{"formula": "RbInC2O6", "sg": "R-3", "xc": "DFT (PBEsol)", "remark": "doubtful", "directionally averaged hole effective mass (harmonic mean) [m₀]": 3.531}
{"formula": "scheelite-type MoO4Pb", "xc": "HSE06 hybrid DFT", "calculated Eg (direct) [eV]": 3.900}